* TeO2 on GaGeTe: HSE06 with r2SCAN's spin-orbit shift calculated bandgap of GaGeTe 1.58 eV, calculated bandgap of TeO$_{2}$ 3.67 eV
* MoSe2 on WSeTe: HSE06 with r2SCAN's spin-orbit shift calculated bandgap of WSeTe 1.49 eV, calculated bandgap of MoSe$_{2}$ 1.79 eV
* MoTe2 on PtSe2: HSE06 with r2SCAN's spin-orbit shift calculated bandgap of PtSe$_{2}$ 1.74 eV, calculated bandgap of MoTe$_{2}$ 1.37 eV
* WSi$_{2}$N$_{4}$/ZrSSe heterobilayer: HSE06 with r2SCAN's spin-orbit shift calculated bandgap of ZrSSe 1.38 eV, calculated bandgap of WSi$_{2}$N$_{4}$ 2.73 eV
* SrFI on GaTe: HSE06 with r2SCAN's spin-orbit shift calculated bandgap of GaTe 2.11 eV, calculated bandgap of SrFI 5.42 eV
* CdBr$_{2}$/MoSTe heterobilayer: HSE06 with r2SCAN's spin-orbit shift calculated bandgap of MoSTe 1.49 eV, calculated bandgap of CdBr$_{2}$ 4.38 eV
* Mo$_{0.75}$W$_{0.25}$Se$_{2}$/HfSe$_{2}$ heterobilayer: HSE06 with r2SCAN's spin-orbit shift calculated bandgap of HfSe$_{2}$ 1.13 eV, calculated bandgap of Mo$_{0.75}$W$_{0.25}$Se$_{2}$ 1.78 eV
* LaOI/HfS$_{3}$ heterobilayer: HSE06 with r2SCAN's spin-orbit shift calculated bandgap of HfS$_{3}$ 1.94 eV, calculated bandgap of LaOI 4.50 eV
* Ca(OH)2 on In2Se3-tet: HSE06 with r2SCAN's spin-orbit shift calculated bandgap of In$_{2}$Se$_{3}$-tet 1.50 eV, calculated bandgap of Ca(OH)$_{2}$ 5.13 eV
* CdCl$_{2}$/phosphorene heterobilayer: HSE06 with r2SCAN's spin-orbit shift calculated bandgap of phosphorene 1.55 eV, calculated bandgap of CdCl$_{2}$ 5.39 eV
* BN/PtSeS heterobilayer: HSE06 with r2SCAN's spin-orbit shift calculated bandgap of PtSeS 2.11 eV, calculated bandgap of BN 5.65 eV
* BiOBr on ZrS2: HSE06 with r2SCAN's spin-orbit shift calculated bandgap of ZrS$_{2}$ 1.98 eV, calculated bandgap of BiOBr 3.08 eV
* WSe2 on BiOBr: HSE06 with r2SCAN's spin-orbit shift calculated bandgap of BiOBr 3.08 eV, calculated bandgap of WSe$_{2}$ 1.72 eV
* ZrS$_{2}$/HfNBr heterobilayer: HSE06 with r2SCAN's spin-orbit shift calculated bandgap of HfNBr 2.97 eV, calculated bandgap of ZrS$_{2}$ 1.98 eV
* SnO/GaS heterobilayer: HSE06 with r2SCAN's spin-orbit shift calculated bandgap of GaS 3.30 eV, calculated bandgap of SnO 3.96 eV
* ZrSe$_{2}$/Mo$_{0.5}$W$_{0.5}$Se$_{2}$ heterobilayer: HSE06 with r2SCAN's spin-orbit shift calculated bandgap of Mo$_{0.5}$W$_{0.5}$Se$_{2}$ 1.76 eV, calculated bandgap of ZrSe$_{2}$ 1.08 eV
* GaTe/ZrS$_{3}$ heterobilayer: HSE06 with r2SCAN's spin-orbit shift calculated bandgap of ZrS$_{3}$ 2.01 eV, calculated bandgap of GaTe 2.11 eV
* PbI2 on Mo0.25W0.75Se2: HSE06 with r2SCAN's spin-orbit shift calculated bandgap of Mo$_{0.25}$W$_{0.75}$Se$_{2}$ 1.74 eV, calculated bandgap of PbI$_{2}$ 2.54 eV
* WS$_{2}$/ZrNI heterobilayer: HSE06 with r2SCAN's spin-orbit shift calculated bandgap of ZrNI 1.17 eV, calculated bandgap of WS$_{2}$ 2.04 eV
* CdCl$_{2}$/SbI$_{3}$ heterobilayer: HSE06 with r2SCAN's spin-orbit shift calculated bandgap of SbI$_{3}$ 2.42 eV, calculated bandgap of CdCl$_{2}$ 5.39 eV
* WSSe/SnSe$_{2}$ heterobilayer: HSE06 with r2SCAN's spin-orbit shift (remark: unreliable, as it has next to no gap) calculated bandgap of SnSe$_{2}$ 1.45 eV, calculated bandgap of WSSe 1.90 eV
* GaS/MgAl$_{2}$Se$_{4}$ heterobilayer: HSE06 with r2SCAN's spin-orbit shift calculated bandgap of MgAl$_{2}$Se$_{4}$ 2.10 eV, calculated bandgap of GaS 3.30 eV
* BN/PbFI heterobilayer: HSE06 with r2SCAN's spin-orbit shift calculated bandgap of PbFI 2.77 eV, calculated bandgap of BN 5.65 eV
* Mo$_{0.5}$W$_{0.5}$S$_{2}$/PtS$_{2}$ heterobilayer: HSE06 with r2SCAN's spin-orbit shift calculated bandgap of PtS$_{2}$ 2.62 eV, calculated bandgap of Mo$_{0.5}$W$_{0.5}$S$_{2}$ 2.05 eV